a-InGaZnO4 (cooling rate 3 K/ps), O atom (bonded to 1 In, 1 Ga and 1 Zn; 2.85 Å from the defect) at an O vacancy holding one H (charge +1; as H on metal; the missing O was bonded to 1 In, 1 Ga and 1 Zn; nearest metals In at 1.7 Å, Ga at 2.1 Å, Zn at 2.2 Å, Zn at 2.8 Å and Ga at 3.0 Å) by r2SCAN meta-GGA (remark: such values missed their lab check; a learned potential made the glass) -> ¹⁷O QCC (C_Q) 3.17 MHz, electric field gradient asymmetry parameter 0.56
amorphous In-Ga-Zn-O (In:Ga:Zn = 3:1:2), O atom (bonded to 3 In and 1 Zn; 2.55 Å from the defect) at interstitial H (charge -1; as H on metal; nearest metals Zn at 1.7 Å, In at 1.9 Å, In at 2.8 Å, Zn at 3.0 Å and Zn at 3.2 Å) by HSE06 on r2SCAN geometries (remark: such values missed their lab check; a learned potential made the glass; usually not the lowest form at this charge; includes a lasting rearrangement of the glass) -> ¹⁷O QCC (C_Q) 1.74 MHz
amorphous In-Ga-Zn oxide (In:Ga:Zn = 1:3:2), O atom (bonded to 2 Ga and 1 Zn; 3.46 Å from the defect) at an O vacancy holding one H (charge -1; as H on metal; the missing O was bonded to 3 Ga; nearest metals Ga at 1.4 Å, In at 2.1 Å, Zn at 2.4 Å, Ga at 3.3 Å and Ga at 3.4 Å) by HSE06 on r2SCAN geometries (remark: such values missed their lab check; a learned potential made the glass; metals trap two of the electrons, and in HSE06 such forms are almost never as stable as charge +1) -> ¹⁷O QCC (C_Q) 5.83 MHz
amorphous In-Ga-Zn-O (In:Ga:Zn = 2:1:2), O atom (bonded to 2 In and 1 Ga; 3.29 Å from the defect) at an O vacancy holding one H (charge -1; as H on metal; the missing O was bonded to 2 In, 1 Ga and 1 Zn; nearest metals Zn at 1.9 Å, In at 2.0 Å, In at 2.5 Å, Ga at 2.6 Å and Zn at 3.2 Å) by LAK on r2SCAN geometries (remark: such values missed their lab check; a learned potential made the glass; metals trap two of the electrons, and in HSE06 such forms are almost never as stable as charge +1) -> ¹⁷O QCC (C_Q) 3.99 MHz
amorphous gallium zinc oxide with an atomic Ga:Zn ratio of 2:1, O atom (bonded to 2 Ga and 1 Zn; 3.96 Å from the defect) at interstitial H (charge +1; as a hydroxyl; nearest metals Ga at 2.2 Å, Ga at 2.3 Å, Ga at 2.6 Å, Ga at 2.8 Å and Ga at 3.4 Å) by r2SCAN meta-GGA (remark: such values missed their lab check; a learned potential made the glass; the sign means little, as η is near 1) -> ¹⁷O QCC (C_Q) -5.24 MHz, electric field gradient asymmetry parameter 0.96